[HSE06] Cu5Co4 (I4/mmm): D(E) averaged from about 0.2 eV below to about 0.2 eV above E_F = 0.277 states/eV per atom, near-E_F spin polarization = -13.40 %, largest local magnetic moment (spin contribution) = 2.045 Bohr magnetons
[PBEsol] Mo2Hf3TiC3 (P3m1): D(E) averaged from about 0.2 eV below to about 0.2 eV above E_F = 0.960 states/eV per atom
[rSCAN] RhMo2Ta3 (P4/mmm): D(E) averaged from about 0.2 eV below to about 0.2 eV above E_F = 0.616 states/eV per atom
[HSE03] Hf3BN2 (Immm), biaxial ε_∥ = -2.25%, (001) plane: D(E) averaged from about 0.2 eV below to about 0.2 eV above E_F = 0.195 states/eV per atom, energy relative to the unstrained structure = 22.45 meV per atom, average in-plane stress (σ_xx + σ_yy)/2 (tensile > 0) = -13.36 GPa
[BEEF-vdW] ZrHfC (Pmn21), same cell size and shape as HfTiC: D(E) averaged from about 0.2 eV below to about 0.2 eV above E_F = 0.638 states/eV per atom
[r2SCAN+D3(BJ)] Sn2GaAg (P4/mmm): D(E) averaged from about 0.2 eV below to about 0.2 eV above E_F = 0.362 states/eV per atom, average Fermi velocity = 9.880 10⁵ m/s
[HSE06] Cu3Ru (Pmmm): D(E) averaged from about 0.2 eV below to about 0.2 eV above E_F = 0.433 states/eV per atom, average Fermi velocity = 5.933 10⁵ m/s
[r2SCAN] MgCuAl (Imma): D(E) averaged from about 0.2 eV below to about 0.2 eV above E_F = 0.209 states/eV per atom
[HSE06] CuIr2Mg6 (P-3m1): D(E) averaged from about 0.2 eV below to about 0.2 eV above E_F = 0.363 states/eV per atom
[LDA] Sc4PAsBi2 (P2/m), under +1.8% shear between [010] and [001]: D(E) averaged from about 0.2 eV below to about 0.2 eV above E_F = 0.336 states/eV per atom, energy relative to the unstrained structure = 1.077 meV per atom, shearing stress = 0.867 GPa
[vdW-DF3-opt1] PdRh (P-3m1): D(E) averaged from about 0.2 eV below to about 0.2 eV above E_F = 1.926 states/eV per atom, average Fermi velocity = 2.640 10⁵ m/s
[SOGGA] Ge2MnSe4 (R-3m), at a pressure of 1 GPa: D(E) averaged from about 0.2 eV below to about 0.2 eV above E_F = 0.435 states/eV per atom, near-E_F spin polarization = 40.95 %, largest local magnetic moment (spin contribution) = 3.463 Bohr magnetons
[HSE06] Cu3AsTe4 (I-42m), under uniaxial strain of -2% in the [100] direction: D(E) averaged from about 0.2 eV below to about 0.2 eV above E_F = 0.141 states/eV per atom
[r2SCAN] Ti2ZrC (Cmmm): D(E) averaged from about 0.2 eV below to about 0.2 eV above E_F = 0.777 states/eV per atom, average Fermi velocity = 3.017 10⁵ m/s, Drude plasma energy ħω_p averaged over directions = 3.881 eV, ρ_0λ averaged over transport directions = 11.98 10⁻¹⁶ Ω m²
[LDA] PtSiP2 (P-4m2): D(E) averaged from about 0.2 eV below to about 0.2 eV above E_F = 0.270 states/eV per atom, average Fermi velocity = 6.198 10⁵ m/s, Hill-averaged shear modulus G_H = 40.75 GPa, Hill Young's modulus E_H = 110.7 GPa, elastic stiffness c11 = 170.8 GPa, elastic stiffness c12 = 81.38 GPa
[BEEF-vdW] Hg2GeSiAs4 (I-42m): D(E) averaged from about 0.2 eV below to about 0.2 eV above E_F = 0.299 states/eV per atom
[r2SCAN+D3(BJ)-ATM] GaMg2Zr (I4/mmm), same cell size and shape as ZrIn2Ga: D(E) averaged from about 0.2 eV below to about 0.2 eV above E_F = 0.980 states/eV per atom, average Fermi velocity = 3.373 10⁵ m/s
[HSE03] Y3Au2Ge (P4/mmm): D(E) averaged from about 0.2 eV below to about 0.2 eV above E_F = 0.509 states/eV per atom
[r2SCAN] AlInZr2 (P4/mmm), biaxial ε_∥ = -1%, (100) plane: D(E) averaged from about 0.2 eV below to about 0.2 eV above E_F = 0.633 states/eV per atom, average Fermi velocity = 4.220 10⁵ m/s, energy relative to the unstrained structure = 2.802 meV per atom, average in-plane stress (σ_xx + σ_yy)/2 (tensile > 0) = -2.112 GPa
[AM05] Pt3AgCa2 (R-3m): D(E) averaged from about 0.2 eV below to about 0.2 eV above E_F = 0.551 states/eV per atom
[r2SCAN] Mo2TiNb (Imm2), same cell size and shape as NbWMo2: D(E) averaged from about 0.2 eV below to about 0.2 eV above E_F = 0.867 states/eV per atom, average Fermi velocity = 4.191 10⁵ m/s, Drude plasma energy ħω_p averaged over directions = 5.756 eV, ρ_0λ averaged over transport directions = 8.177 10⁻¹⁶ Ω m²
[LDA] SrIrGe2 (R-3m), +1.5% biaxial strain in the (0001) plane: D(E) averaged from about 0.2 eV below to about 0.2 eV above E_F = 0.627 states/eV per atom, average Fermi velocity = 4.097 10⁵ m/s, energy relative to the unstrained structure = 6.344 meV per atom, average in-plane stress (σ_xx + σ_yy)/2 (tensile > 0) = 3.408 GPa
[LDA] Ti2Ru4IrAl3 (P4mm): D(E) averaged from about 0.2 eV below to about 0.2 eV above E_F = 0.479 states/eV per atom
[HISS] AlRhMo2 (Pmmm): D(E) averaged from about 0.2 eV below to about 0.2 eV above E_F = 0.416 states/eV per atom, average Fermi velocity = 5.752 10⁵ m/s
[HSE06] ZnTaZr (Imma): D(E) averaged from about 0.2 eV below to about 0.2 eV above E_F = 0.606 states/eV per atom
[r2SCAN] Cu3Au-type InPt3, under uniaxial strain of +2.25% in the [111] direction: D(E) averaged from about 0.2 eV below to about 0.2 eV above E_F = 0.732 states/eV per atom, average Fermi velocity = 4.115 10⁵ m/s, energy relative to the unstrained structure = 5.675 meV per atom, applied uniaxial stress (σ > 0 for tension) = 4.938 GPa
[r2SCAN] ScZrSnC (P63mc): D(E) averaged from about 0.2 eV below to about 0.2 eV above E_F = 0.253 states/eV per atom
[HSE06] Al3Fe2Ca (P4/mmm), under +2.25% shear between [110] and [001]: D(E) averaged from about 0.2 eV below to about 0.2 eV above E_F = 0.241 states/eV per atom, near-E_F spin polarization = 0.62 %, largest local magnetic moment (spin contribution) = 2.771 Bohr magnetons, energy relative to the unstrained structure = 1.325 meV per atom, shearing stress = 1.152 GPa
[r2SCAN+SOC] W2VSi2 (P4/mbm): D(E) averaged from about 0.2 eV below to about 0.2 eV above E_F = 0.732 states/eV per atom
[HSE06] AuGeTe4 (C2/m), +2.4% biaxial strain in the (010) plane, other dimensions held: D(E) averaged from about 0.2 eV below to about 0.2 eV above E_F = 0.376 states/eV per atom, energy relative to the unstrained structure = 7.056 meV per atom, average in-plane stress (σ_xx + σ_yy)/2 (tensile > 0) = 1.481 GPa
[SCAN] NiAlP (P4/nmm): D(E) averaged from about 0.2 eV below to about 0.2 eV above E_F = 0.103 states/eV per atom
[HSE06] fluorite-type CoSi2 (Fm-3m), -1% biaxial strain in the (001) plane: D(E) averaged from about 0.2 eV below to about 0.2 eV above E_F = 0.257 states/eV per atom, average Fermi velocity = 9.796 10⁵ m/s, energy relative to the unstrained structure = 1.541 meV per atom, average in-plane stress (σ_xx + σ_yy)/2 (tensile > 0) = -2.174 GPa